1. FeO2 (iron dioxide) in P4_2nm, +1.6% uniaxial strain along [100], other dimensions held: r2SCAN net magnetization 0.00 μ_B/atom
2. Co3Ga4Mn in P4/mmm, +3% uniaxial strain along [001]: HISS net magnetization 1.05 μ_B/atom